DFT results

## Li2NiV3O10 [Pm]
PBE+U results
net magnetic moment μ: 0.2 Bohr magnetons per atom

## trigonal ordered CdS0.5Te0.5 [P3m1, #156]
AM05 results
remark: doubtful: the gap is so narrow that the bands may be crossed or inverted
calculated lowest direct bandgap: 0.049 eV

## ordered Hf0.5Zr0.5S2, isolated sheet, uniaxially strained by +0.8% along a shortest lattice vector
PBEsol results
unit-cell parameter a: 3.642 Å
lattice parameter b: 6.245 Å
⟨d_NN⟩: 2.531 Å
thickness excluding van der Waals radii: 2.888 Å
shortest Hf–X distance (X in the first shell): 2.523 Å
distance from Hf to its farthest first-shell neighbor: 2.534 Å

## monoclinic ordered Sn0.4Si0.6O2 [C2, #5]
PBE results
remark: doubtful: it relaxed to a cell whose proportions differ from the given one's by over 8%
E_form: -2.2 eV/atom

## BaSrTi2O6 [P4/mmm], on the lattice of BaSrHf2O6
r2SCAN results
calculated band-gap energy: 1.9 eV
measured: Ba0.5Sr0.5TiO3 (alloy, Pm-3m): optical gap = 3.05 eV (film, spin-coated at 5500 rpm on Si, annealed at 850 C, Tauc plot from reflectance)

## cubic ordered Sn0.125Si0.875 [P-43m, #215], -0.5% isotropic strain within the (001) plane
LDA results
remark: doubtful: the gap is so narrow that the bands may be crossed or inverted
calculated lowest direct bandgap: 0.105 eV

## tetragonal MnN [I4/mmm, #139]
r2SCAN+rVV10 results
density of states within about 0.4 eV of the Fermi energy: 0.297 states/eV per atom
largest local spin magnetic moment μ_spin: 3.407 μ_B
measured: MnN (θ, tetragonally distorted rocksalt, I4/mmm): ordered moment = 3.3 μB (for Mn, 298 K, neutron powder diffraction)

## monoclinic ordered WS1.25Se0.75 [Pm, #6], ordered, space group Pm, 25% unlike pairs
MACE-MPA-0+D3(BJ) (machine-learned potential) results
energy relative to the Pm ordering with 45% unlike pairs: -4.575 meV per atom

## tetragonal ZnSe [P4/nmm, #129]
GW (G₀W₀@PBEsol) results
calculated lowest direct bandgap: 2.501 eV
measured: ZnSe (zincblende, F-43m): band gap = 2.7 eV (298 K)

## trigonal HfMoN2 [P-3m1, #164], +2% isotropic strain within the (11-20) plane
PET-MAD-S 1.6 (machine-learned potential) results
E_strained − E_unstrained: 14.64 meV per atom
mean in-plane normal stress in the tension-positive convention: 10.66 GPa

## tetragonal BaPbZr2O6 [I-42m, #121]
HSEsol results
calculated band-gap energy: 4.4 eV

## Sn2Pd3Ge [R-3m]
LDA results
density of states within about 0.2 eV of the Fermi energy: 0.427 states/eV per atom

## BaSrZr2O6 [P4/mmm], -4.5% biaxial strain in the (001) plane, other dimensions held
LDA results
⟨d_NN⟩: 2.145 Å
shortest Zr–X distance (X in the first shell): 1.964 Å
distance from Zr to its farthest first-shell neighbor: 2.083 Å

## rhombohedral LiMg5O3F5 [R3m, #160]
vdW-DF2 results
V/N: 12 Å^3/atom

## tetragonal NbSF2 [P4/mmm, #123]
SevenNet-l3i5 (machine-learned potential) results
V/N: 20 Å^3/atom

## orthorhombic ordered Sn0.5Si0.5O2 [Cmmm, #65], +0.8% isotropic strain within the (100) plane
GW (G₀W₀@PBE) results
calculated lowest direct bandgap: 3.504 eV

## orthorhombic TaW2MoS8 [Pmm2, #25]
PBE+D3(BJ) results
unit-cell parameter a: 3.192 Å
lattice parameter b: 11.99 Å
length of lattice vector c: 5.534 Å
volumetric mass density: 7.063 g/cc
⟨d_NN⟩: 2.412 Å

## paraelectric LiNbO3 [R-3c]
r2SCAN results
remark: doubtful: it includes the strain energy of another functional's geometry
E_form: -2.7 eV/atom
measured: LiNbO3 (hexagonal, R3c): formation enthalpy = -1365.2 kJ/mol (298 K)

## trigonal MgHg2SeTe2 [P3m1, #156]
revPBE+D3 results
lowest Γ-point phonon frequency excluding acoustic modes (imaginary reported as negative): 12.59 cm-1

## rhombohedral ordered Al0.6Ga0.4P [R3m, #160]
PET-OMat-S (machine-learned potential) results
E_form: -0.5 eV/atom

## monoclinic ScInSi2O7 [C2, #5], [010]–[001] shear strain: +2.25%
PBE results
directionally averaged hole effective mass (harmonic mean): 2.507 m_e

## Ba2ZrTiO6 [Pmm2], +1.5% uniaxial strain along [001], other dimensions held
r2SCAN results
⟨d_NN⟩: 2.149 Å
shortest Ba–X distance (X in the first shell): 2.834 Å
distance from Ba to its farthest first-shell neighbor: 3.042 Å

## CsCl-type LiAu
PBEsol results
remark: doubtful
mean Fermi velocity ⟨v_F⟩: 9.332 10⁵ m/s

## MoVS4, sheet, +1% uniaxial strain in its plane, at right angles to a shortest lattice vector
PBEsol results
transverse in-plane strain ε_trans: -0.225 %